DFT results

* rhombohedral Mn<sub>2</sub>VLa in R-3m, no. 166: r²SCAN D<sub>calc</sub> 6.17 g/cc, decomposition energy (negative if stable) 168 meV per atom, cohesive energy E<sub>c</sub> 3.72 eV per atom, D(E<sub>F</sub>) 0.58 per eV per atom
* SrAlSbO4 in P-1: r²SCAN D<sub>calc</sub> 4.78 g/cc
* cubic NiPrSb in F-43m, no. 216: r²SCAN D<sub>calc</sub> 7.66 g/cc, decomposition energy (negative if stable) 57 meV per atom
* rhombohedral Sb<sub>2</sub>Po<sub>2</sub>S in R-3m, no. 166: r2SCAN+D4 D<sub>calc</sub> 7.35 g/cc, decomposition energy (negative if stable) 8 meV per atom, D(E<sub>F</sub>) 0.00 per eV per atom
* rhombohedral Y<sub>2</sub>Ba<sub>3</sub>P<sub>4</sub> in R32, no. 155: r²SCAN D<sub>calc</sub> 4.00 g/cc, decomposition energy (negative if stable) 93 meV per atom, cohesive energy E<sub>c</sub> 4.53 eV per atom
* monoclinic Cu<sub>2</sub>Ni<sub>3</sub>W in P2<sub>1</sub>/m, no. 11: r²SCAN D<sub>calc</sub> 11.66 g/cc, decomposition energy (negative if stable) 18 meV per atom, cohesive energy E<sub>c</sub> 4.98 eV per atom, D(E<sub>F</sub>) 0.54 per eV per atom
* MnScTiO5 in Pnma: r2SCAN+U D<sub>calc</sub> 3.90 g/cc, decomposition energy (negative if stable) 34 meV per atom
* NiNbF8 in P1: r2SCAN+U+rVV10 D<sub>calc</sub> 3.94 g/cc, decomposition energy (negative if stable) 14 meV per atom
* monoclinic Y<sub>2</sub>Sr<sub>2</sub>CP<sub>2</sub> in Cm, no. 8: r²SCAN D<sub>calc</sub> 3.57 g/cc, decomposition energy (negative if stable) 59 meV per atom, cohesive energy E<sub>c</sub> 4.82 eV per atom, D(E<sub>F</sub>) 0.18 per eV per atom
* hexagonal NiMoP in P-62m, no. 189: r²SCAN D<sub>calc</sub> 8.47 g/cc, decomposition energy (negative if stable) -43 meV per atom, cohesive energy E<sub>c</sub> 5.14 eV per atom, D(E<sub>F</sub>) 0.79 per eV per atom [measured: density = 8.26 g/cm³ (ordered Fe2P (C22) type, measured density)]
* BiMoS3 in P21: r2SCAN+rVV10 D<sub>calc</sub> 6.18 g/cc, decomposition energy (negative if stable) 88 meV per atom, cohesive energy E<sub>c</sub> 4.21 eV per atom, D(E<sub>F</sub>) 0.35 per eV per atom
* monoclinic GaCoGeO<sub>5</sub> in P2/m, no. 10: r2SCAN+U D<sub>calc</sub> 5.85 g/cc, decomposition energy (negative if stable) 39 meV per atom
* ZrErSbO5 in Pbca, orthorhombic, spin polarization neglected: r2SCAN+rVV10 D<sub>calc</sub> 6.64 g/cc
* tetragonal ZnRhW<sub>2</sub> in P4/nmm, no. 129, non-spin-polarized: r²SCAN D<sub>calc</sub> 15.08 g/cc, cohesive energy E<sub>c</sub> 5.90 eV per atom, D(E<sub>F</sub>) 0.439 per eV per atom
* monoclinic TaCu<sub>2</sub>O<sub>3</sub> in P2/c, no. 13: r²SCAN D<sub>calc</sub> 7.54 g/cc, decomposition energy (negative if stable) 52 meV per atom, cohesive energy E<sub>c</sub> 5.92 eV per atom, D(E<sub>F</sub>) 0.07 per eV per atom
* cubic In<sub>2</sub>PtNa in Fm-3m, no. 225: r2SCAN+rVV10 D<sub>calc</sub> 9.87 g/cc, cohesive energy E<sub>c</sub> 3.54 eV per atom, D(E<sub>F</sub>) 0.249 per eV per atom
* rhombohedral FeF3 in R-3c: r2SCAN+U D<sub>calc</sub> 3.65 g/cc, decomposition energy (negative if stable) -275 meV per atom [measured: density = 3.52 g/cm³ (293 K)]
* Y2Zr2O2N2I3F in Pmmn: r2SCAN+rVV10 D<sub>calc</sub> 5.33 g/cc, decomposition energy (negative if stable) 25 meV per atom, cohesive energy E<sub>c</sub> 6.08 eV per atom
* alpha-PbF2 in Pnma: r²SCAN D<sub>calc</sub> 8.50 g/cc, decomposition energy (negative if stable) -196 meV per atom, cohesive energy E<sub>c</sub> 4.08 eV per atom [measured: density = 8.37 g/cm³ (α, PbCl2 type, X-ray), cohesive energy = 244.2 kcal/mol, or 3.53 eV per atom (PbCl2 type)]
* cubic AlTaCo<sub>2</sub> in Fm-3m, no. 225: PBEsol D<sub>calc</sub> 10.60 g/cc, decomposition energy (negative if stable) -18 meV per atom, D(E<sub>F</sub>) 0.35 per eV per atom
* trigonal Zn<sub>2</sub>FeHf in P3m1, no. 156: r²SCAN D<sub>calc</sub> 10.00 g/cc, decomposition energy (negative if stable) 58 meV per atom, cohesive energy E<sub>c</sub> 3.66 eV per atom, D(E<sub>F</sub>) 0.47 per eV per atom
* orthorhombic InCo<sub>6</sub>N<sub>3</sub> in Cmmm, no. 65: r²SCAN D<sub>calc</sub> 5.20 g/cc, decomposition energy (negative if stable) 60 meV per atom, cohesive energy E<sub>c</sub> 4.48 eV per atom, D(E<sub>F</sub>) 0.45 per eV per atom
* β-Ge<sub>3</sub>N<sub>4</sub>: r²SCAN D<sub>calc</sub> 5.27 g/cc, decomposition energy (negative if stable) -155 meV per atom, cohesive energy E<sub>c</sub> 4.56 eV per atom [measured: Ge3N4 (phase not stated): density = 5.25 g/cm³ (300 K)]
* trigonal ScCa<sub>3</sub> in P312, no. 149: r²SCAN D<sub>calc</sub> 1.79 g/cc, decomposition energy (negative if stable) 21 meV per atom, cohesive energy E<sub>c</sub> 2.55 eV per atom, D(E<sub>F</sub>) 0.46 per eV per atom